{"compound": "LaTiIr₂Ga", "space_group": "I-4m2", "method": "r2SCAN", "average volume per atom [A^3/atom]": 19.3}
{"compound": "YAg2ScS4", "space_group": "P2/m", "method": "r2SCAN", "average volume per atom [A^3/atom]": 20.5}
{"compound": "Mg2Rh4SnGe", "space_group": "P4/mmm", "method": "r2SCAN", "average volume per atom [A^3/atom]": 14.7}
{"compound": "Y2Pd3AgSi4", "space_group": "P-4m2", "method": "r2SCAN", "average volume per atom [A^3/atom]": 17.4}
{"compound": "Rb₂UNp₂Te₆", "space_group": "C2/m", "method": "r2SCAN+rVV10", "average volume per atom [A^3/atom]": 41.0}
{"compound": "Sc₂Pd₂Al", "space_group": "C2/c", "method": "r2SCAN", "average volume per atom [A^3/atom]": 18.2}
{"compound": "Rb₂Pu₂O₇", "space_group": "Imma", "method": "r2SCAN", "average volume per atom [A^3/atom]": 17.5}
{"compound": "Ba₃Pb(SO₄)₄", "space_group": "Pm", "method": "r2SCAN", "average volume per atom [A^3/atom]": 14.2}
{"compound": "SrHfSiO₅", "space_group": "C2/c", "method": "r2SCAN", "average volume per atom [A^3/atom]": 13.4}
{"compound": "Nb₁₂P₇", "space_group": "P-6", "method": "r2SCAN", "average volume per atom [A^3/atom]": 15.7}
{"compound": "NH₄AlI₄", "space_group": "I4₁/a", "method": "r2SCAN+rVV10", "average volume per atom [A^3/atom]": 25.7}
{"compound": "YSnBi", "space_group": "Cmcm", "method": "r2SCAN+rVV10", "average volume per atom [A^3/atom]": 27.8}